crystal & space group & system & functional & remark & result \\
\hline
Al(CH$_3$)$_3$ adsorbed on the Al/Ru termination of RuAl(110) & - & - & r²SCAN+rVV10//rev-vdW-DF2 & the same calculation in rev-vdW-DF2 missed its lab check; the slab's lower magnetic state isn't used & binding energy to the surface (negative if bound) -2.16 eV; ΔE$_f$ (vs. Al(s), CH$_4$(g), H$_2$(g)) 0.01 eV \\
second intermediate in the aqueous cleavage of the Si-O bond of SiF3-OHf(OH)3 (a cluster model of a silicate of Hf) by OH⁻ & - & 3 further explicit waters, etchant at 1 mol/L, associative path; at this point: adduct & ωB97M-V/SMD//B3LYP-D4 & - & Si(central)–O(leaving) Wiberg index 0.65; IAO partial charge of the central Si 2.00 e; IAO atomic charge on the departing O atom -0.85 e \\
4H-SiC & - & C$_{\mathrm{Si}}$–F$_{\mathrm{C}}$ center, 4H polytype, charge +2, spin 1/2, on the hexagonal site of Si and the quasi-cubic site of C, about Cs symmetry, nucleus: Si with 4 C at 1.87 to 1.92 Å, 2.69 Å from the atom with the most spin, mean of 2 alike & DD-PBE0 on HSE06 geometries & - & net spin within the atom's Voronoi cell 0.038 electrons \\
fluorinated α-phase Al$_2$O$_3$(0001) with 15.3 F per square nanometre & - & ligand transfer F* + CH3COCl → Cl* + CH3COF, which hands Cl to a top Al atom (originally bonded to 3 O and 3 F), periodic surface cell, 1.37 nm² in area & RPBE//r²SCAN+rVV10 & not checked against measurements; a surface atom is also pulled from its site; the product has a lower form & energy of reaction between the separated reactants and the separated products 1.84 eV; energy change on desorption of the gaseous product -0.20 eV \\
fluorinated m-HfO$_2$($\bar{1}$11), F areal density 18.3 × 10¹⁴ cm⁻² & - & ligand transfer F* + PCl3 → Cl* + PFCl2, which hands Cl to a top Hf atom (originally bonded to 5 F and 3 O), periodic surface cell, 1.31 nm² in area & transition-state theory on rev-vdW-DF2//r²SCAN+rVV10 & r2SCAN+rVV10 missed its lab check on barriers; a lower path may exist; the starting site has a lower form; the surface is metastable, as it has a lower form & common logarithm of the reaction frequency per free site in s⁻¹ at 150 °C, gas supplied at 1 Torr -12.0; common logarithm of the reaction frequency per free site in s⁻¹ at 250 °C, gas supplied at 1 Torr -9.6; common logarithm of the reaction frequency per free site in s⁻¹ at 350 °C, gas supplied at 1 Torr -7.9; log10 of the unimolecular rate constant in s⁻¹ at 150 °C, adsorbed state to transition state -3.6; log10 of the unimolecular rate constant in s⁻¹ at 250 °C, adsorbed state to transition state -0.6; log10 of the unimolecular rate constant in s⁻¹ at 350 °C, adsorbed state to transition state 1.4 \\
FeF$_3$(01$\bar{1}$2) at its fivefold site & - & reaction Fe(CH3)* + F* + Al(CH3)3(g) → Fe(CH3)2* + AlF(CH3)2(g) at a top Fe atom (originally bonded to 5 F), periodic surface cell, 1.33 nm² in area & RPBE//r²SCAN+rVV10 & not checked against measurements; a state may be metastable; its electronic state is in doubt & energy change on ligand uptake 0.07 eV \\
the reaction 2 NiCp(NO)(g) + 5/2 [AlH(CH3)2]2(g) → Ni2Al3(s) + 2 AlCp(g) + 2 CO(g) + 3/2 H2(g) + N2(g) + 8 CH4(g) & - & - & ωB97M-V with measured sublimation enthalpies and rev-vdW-DF2's formation energy of the solid & this method missed its lab check & change in enthalpy on reaction, ΔH, at 298 K -9.47 eV \\
Ti & P63/mmc & free-standing 0.46 nm thick (0001) film, 2 atomic layers, 300 K, current along [1-100] & PBEsol on rescaled r²SCAN geometries & not checked against measurements & conductance per unit width in the ballistic limit (Fermi energy shifted by -0.2 eV) 5.66 G₀/nm; conductance per unit width in the ballistic limit (Fermi energy shifted by -0.1 eV) 7.03 G₀/nm; conductance per unit width in the ballistic limit (Fermi energy shifted by +0.1 eV) 7.42 G₀/nm; conductance per unit width in the ballistic limit (Fermi energy shifted by +0.2 eV) 6.58 G₀/nm \\
amorphous In-Ga-Zn-O (In:Ga:Zn = 2:1:1) & - & O atom (bonded to 1 In, 1 Ga and 1 Zn; 3.23 Å from the defect) at an O vacancy holding one H (charge -1; as H on metal; the missing O was bonded to 3 In and 1 Zn; nearest metals Zn at 1.7 Å, In at 1.9 Å, In at 2.0 Å, In at 2.4 Å and Ga at 3.7 Å) & r2SCAN meta-GGA & not checked against measurements; a learned potential made the glass; it may ionize in a larger cell; metals trap two of the electrons, and in HSE06 such forms are almost never as stable as charge +1; without the cell's charged background, about 0.2 eV higher per unit of positive charge; with the core hole its sign may differ & initial-state O 1s core-level binding energy shift relative to the O average in the defect-free film -0.35 eV; O 1s BE shift (initial state only, same atom, defective minus pristine) 0.02 eV \\
non-crystalline In-Zn oxide of metal composition In:Zn = 1:2 & - & In atom (bonded to 5 O; 2.29 Å from the defect) at an O vacancy (charge 0; the missing O was bonded to 2 In and 2 Zn; nearest metals Zn at 2.1 Å, Zn at 2.2 Å, In at 2.3 Å, In at 2.6 Å and Zn at 3.3 Å) & r2SCAN meta-GGA & not checked against measurements; a learned potential made the glass; with the core hole its sign may differ & initial-state In 1s core-level binding energy shift relative to the In average in the defect-free film 0.11 eV; In 1s BE shift (initial state only, same atom, defective minus pristine) 0.17 eV \\
SiO$_2$(101) (α-cristobalite, 4.9 single silanols/nm²) & - & band of the bend of CH bonded to two O (the lower in wavenumber of 2 such; one mode per cell) at the reacting site after the step O-Ru(C5H5)* + HCOOH → O-Ru(O2CH)* + CpH (earlier: RuCp2 binds at O-H and loses Cp as CpH), computational cell 1.6 nm² in area & r²SCAN+rVV10 & not checked against measurements; the product may have lower forms & I$_{IR}$ per cell (E ⊥ surface) 0.2 km/mol \\
fivefold-coordinated site on the α-AlF$_3$ (01$\bar{1}$2) surface & - & reaction Al(OH)2* + F* → Al vacancy + AlF(OH)2(g) at a top Al atom (originally bonded to 5 F), periodic surface cell, 1.92 nm² in area & RPBE//r²SCAN+rVV10 & not checked against measurements & energy change on desorption of the etch product 3.69 eV \\
Hf$_{0.5}$Zr$_{0.5}$O$_2$:(Si,Ce) in the polar Pca2₁ phase, on 6.25% and 6.25% of cation sites respectively & - & no applied stress, one SQS realization with cell contents Hf$_{14}$Zr$_{14}$Si$_2$Ce$_2$O$_{64}$ & r²SCAN+rVV10 & not checked against measurements & a 5.292 Å; unit-cell parameter b 5.061 Å; c lattice parameter 5.072 Å \\
free-standing ($\bar{1}$11) slab of monoclinic (P21/c) ZrO$_2$ with 6 cation layers & - & H$_2$O-covered faces (2 per face), doped with 2 Al on Zr sites and 1 O vacancy per 44 Å² cell, dopants in the topmost cation layer & r²SCAN+rVV10 & not checked against measurements; includes a lasting rearrangement of the host & mean Δ bond vector, doped vs undoped, in cation layer 1 from the dopant-side face 0.69 Å; mean Δ bond vector, doped vs undoped, in cation layer 2 from the dopant-side face 0.10 Å; mean Δ bond vector, doped vs undoped, in cation layer 3 from the dopant-side face 0.02 Å; mean Δ bond vector, doped vs undoped, in cation layer 4 from the dopant-side face 0.01 Å; mean Δ bond vector, doped vs undoped, in cation layer 5 from the dopant-side face 0.01 Å; mean Δ bond vector, doped vs undoped, in cation layer 6 from the dopant-side face 0.01 Å \\
GaF$_3$ (bulk) & R-3c & etch reaction GaF3(s) + 3 Hacnac(g) → Ga(acnac)3(g) + 3 HF(g) (acnac = 4-iminopent-2-en-2-olate) & RPBE//r²SCAN+rVV10 & only r2SCAN+rVV10 has a lab check's verdict & overall ΔE per removed atom 1.46 eV \\
the product complex of the gas-phase protolysis Rh(CH2CHCHCH2)Cp + PH3 → Rh(CH2CHCHCH2)(PH2) + CpH & - & singlet & ωB97X-D3(BJ) & - & relative entropy at 298 K and 1 bar (vs. separated reactants) -165.5 J/(mol K); total Hirshfeld charge of the reactant 1 fragment 0.19 e \\
β-Ga$_2$O$_3$ & C2/m, monoclinic & Ag$_{\mathrm{Ga}}$, charge 0, spin 1, on the Ga site with 6 O at a mean 2.00 Å, about Cs symmetry, nucleus: O with 3 Ga at 1.86 to 2.05 Å and 1 Ag at 2.18 Å, 2.18 Å from the atom with the most spin, mean of 2 alike & r²SCAN on HSE06 geometries & - & ¹⁷O NQCC -2.12 MHz; net spin within the atom's Voronoi cell 0.154 electrons \\
amorphous In-Ga-Zn oxide (In:Ga:Zn = 3:1:1) & - & O atom (bonded to 3 In and 1 Zn; 2.80 Å from the defect) at an O vacancy holding one H (charge -1; as H on metal; the missing O was bonded to 4 In; nearest metals In at 2.1 Å, In at 2.1 Å, In at 2.5 Å, In at 2.6 Å and In at 2.8 Å) & r2SCAN meta-GGA & not checked against measurements; a learned potential made the glass; it may ionize in a larger cell; metals trap two of the electrons, and in HSE06 such forms are almost never as stable as charge +1; without the cell's charged background, about 0.2 eV higher per unit of positive charge; with the core hole its sign may differ & initial-state O 1s core-level binding energy shift relative to the O average in the defect-free film -0.28 eV; O 1s BE shift (initial state only, same atom, defective minus pristine) -0.13 eV \\
amorphous In-Ga-Zn-O (In:Ga:Zn = 3:2:1) & - & Ga atom (bonded to 4 O; 2.61 Å from the defect) at interstitial H (charge -1; as a hydroxyl; nearest metals In at 2.5 Å, In at 2.6 Å, Ga at 2.6 Å, In at 2.6 Å and In at 2.8 Å) & HSE06 on r²SCAN geometries & such values missed their lab check; a learned potential made the glass; it may ionize in a larger cell; metals trap two of the electrons, and in HSE06 such forms are almost never as stable as charge +1 & ⁷¹Ga quadrupolar coupling constant C_Q 18.3 MHz \\
Y on Ta's site in amorphous Ta4N & - & mean over sites & RPBE on r²SCAN geometries & not checked against measurements; a learned potential made the glass & site-substitution energy against elemental bulk Y and Ta 1.22 eV \\
shorted capacitor of tetragonal (P4mm) BaTiO3 (001) on SrO-ended SrRuO3(001) and under TiN(001) & - & 17 cation planes thick, ending in TiO2, cubic perovskite SrRuO3 and rock-salt TiN strained to fit the film, abrupt single-domain model, polarized away from the top interface, at the interface that the polarization points toward & r²SCAN+rVV10 & not checked against measurements; the top electrode is strained by up to 6.1% & interlayer spacing between the last cation layer of the film and the first electrode layer 1.87 Å; buckling Δz of the first electrode plane 0.13 Å; net charge of the nearer electrode half by Bader partitioning, normalised to interface area 0.19 e/nm²; mean QTAIM charge of the outermost O atoms in the film -1.32 e; maximum height of the film's O atoms above its outermost cation plane -0.10 Å \\
monoclinic As$_2$Se$_3$ & P2$_1$/c, monoclinic & K$_{\mathrm{As}}$, 3-fold Se-coordinated 4e site, d$_{avg}$ = 2.42 Å, growth conditions minimizing the formation energy, μ_K = -2.52 eV and μ_As = -0.34 eV with the elemental references set to zero & r²SCAN+rVV10 with HSE06 band edges & not checked against measurements & defect formation energy at the valence band maximum (q = 0) 1.00 eV; defect formation energy at the valence band maximum (q = -2) 3.54 eV; midgap formation energy 1.00 eV \\
W_2 on clean Si(100)-p(2×2) with buckled dimers & - & putative global minimum, unreacted with the surface & HSE06+D3(BJ)//r²SCAN+rVV10 & the same calculation in r2SCAN+rVV10 missed its lab check; may include a change of the surface itself; rests on an intact structure that is metastable against reacting with the surface & per-atom atomization energy of the supported cluster, to free atoms and the bare surface 5.89 eV \\
a single Al adatom at a B step (with a triangular microfacet) of Au(111) & - & - & r²SCAN+rVV10 & the adatom is metastable, as it's lower once it enters or rearranges the surface & distance to the nearest Au atom at the step's foot 2.50 Å; QTAIM charge at the foot of the step 1.62 e; absolute value of the Hirshfeld magnetic moment at the step's foot 0.00 μ_B \\
hexagonal WC & P$\bar{6}$m2, hexagonal & vacancy-assisted germanium migration, substituting for W, as a complex with a vacant W site & PBEsol on r²SCAN geometries & not checked against measurements & solute–vacancy binding enthalpy at 0 K (positive when the pair is bound) 0.64 eV \\
Ge(111) slab with every first-layer Ge singly terminated by H & - & adsorbed product of the step Ge-H* + SiMe3(NMe2) → Ge-SiMe3* + HNMe2, areal coverage of 0.80 per square nanometer & r²SCAN on r²SCAN+rVV10 geometries & the product may have lower forms & ΔVL on adsorption with respect to the adsorbate-free substrate -0.36 eV \\
zinc-blende ZnS & - & Ag$_{\mathrm{Zn}}$–V$_{\mathrm{S}}$ center, charge-state-specific ground-state geometry & HSE06 hybrid DFT & not checked against measurements & relaxation volume ΔV$_{rel}$ of the +1 charge state, Fermi energy at the valence band edge 21.8 Å3; relaxation volume (charge state +1, electron reservoir at the CBM) 31.9 Å3; sensitivity of the defect formation energy to biaxial tensile strain in the (001) plane, charge state +1, electron chemical potential at the VBM -84 meV/%; strain derivative of the defect formation energy for uniaxial stress along [110] (tensile strain positive), charge state +1, E$_F$ at the VBM, minimum over defect orientations -58 meV/%; maximum strain derivative of the defect formation energy over orientations, uniaxial tension along [110], charge state +1, Fermi level at the VBM -28 meV/% \\
H atom transfer from adsorbed PH$_3$ to the Si-terminated Mo$_5$Si$_3$(110) surface, leaving PH$_2$* & - & - & rev-vdW-DF2 & not checked against measurements & reaction energy for separately adsorbed reactants and products -0.96 eV \\
hexacoordinate site on the (100) face of ScF$_3$ & - & reaction Sc(PMe3)* + 3 F* → Sc vacancy + ScF3(PMe3)(g) at a top Sc atom (originally bonded to 6 F), periodic surface cell, 1.62 nm² in area & rev-vdW-DF2//r²SCAN+rVV10 & not checked against measurements; a state may be metastable; includes a rearrangement of the surface; the vacancy's form may be peculiar to r2SCAN+rVV10 & energy change on desorption of the etch product 4.15 eV \\
hexagonal La$_2$O$_3$ & - & vanadium on the lanthanum site, charge +1, spin 1/2, about Cs symmetry, nucleus: La with 7 O at 2.37 to 2.72 Å, 3.97 Å from the atom with the most spin, mean of 2 alike & HSE06 hybrid DFT & - & net spin within the atom's Voronoi cell 0.001 electrons \\
c-BN & - & Si$_{\mathrm{B}}$, charge 0, spin 1/2, about C3v symmetry, nucleus: Si with 4 N at 1.68 to 1.69 Å, part of the defect and with the most spin & DD-PBE0 on HSE06 geometries & this charge is never the stable one; the cell is far too small for this state; the isotropic part lacks core polarization & Fermi-contact hyperfine coupling a for silicon-29 -7.62 MHz; anisotropic part b of the silicon-29 hyperfine interaction (where A∥ = a + 2b) -4.59 MHz \\
amorphous In-Zn oxide (In:Zn = 1:1) & - & O atom (neighbours Zn at 1.94 Å (which has 3 O), Zn at 2.01 Å (4 O), In at 2.11 Å (5 O), In at 2.19 Å (6 O); 2.62 Å from the defect) at an O vacancy with one H 2.7 Å away (charge 0; as H on metal; the missing O was bonded to 2 In and 1 Zn; the metals nearest to the vacant site are In at 1.7 Å, Zn at 2.1 Å, In at 2.2 Å, In at 3.1 Å and Zn at 3.7 Å) & HSE06 on r²SCAN geometries & not checked against measurements; a learned potential made the glass; this form is never the stable one in HSE06 & Fermi contact coupling A$_{iso}$ of ¹⁷O -30.5 MHz; ¹⁷O hyperfine principal value (smallest in magnitude) -23.1 MHz; ¹⁷O HFC tensor principal value of intermediate magnitude -23.5 MHz; oxygen-17 principal hyperfine parameter A of largest magnitude -45.0 MHz \\